Simulation summary

A neutral vacant carbon site in beta-Nb2C (space group P-31m) (at the C-rich extreme) was studied in DFT (r2SCAN), where its formation energy equals 2.71 eV.
2H-SrNiO3 was studied in r2SCAN+rVV10, where its calculated band gap equals 1.63 eV.
Within DFT (r2SCAN), Al at infinite dilution in Mo8AlSi15 (space group P4mm) is found to have a heat of solution of the dopant of -0.52 eV, a heat of solution of the dopant at saturation of -0.10 eV and a change of volume by one atom of the dopant of 2.2 Å³.
the (001) Mg3NiGa3 surface (space group C2/m) (nonmagnetic calculation) was studied in DFT (r2SCAN), where its work function equals 4.05 eV.
LiTi4Ta14Re16Bi4 (space group P4/mmm) was studied in DFT (r2SCAN), where its density equals 15.68 g/cm³, its cohesive energy equals 7.15 eV/atom and its states at Fermi level equals 0.219 per eV per atom.
BaHfP2 (space group R-3m) was studied in DFT (r2SCAN), where its volume equals 24.6 Å³ per atom.
Within DFT (PBEsol), HfZr2N3 (space group I4/mmm) is found to have a formation energy of -1.92 eV per atom.
the (312) Cu3PTe4 surface (space group I-42m) was studied in r2SCAN+rVV10, where its surface energy equals 0.51 J/m².
Within DFT (r2SCAN), CaSiF6 (space group P-1) is found to have a shear modulus of 22 GPa and a Young's modulus of 58 GPa.
NaSbN2 (space group R-3m) was studied in r2SCAN+rVV10, where its calculated band gap equals 2.20 eV.
Within DFT (r2SCAN), NaSr3SiS3 (space group P-1) is found to have a shear modulus of 24 GPa and a Young's modulus of 60 GPa.
Ti2CBi2 (space group P-3m1) was studied in r2SCAN+rVV10, where its formation energy equals -0.56 eV per atom.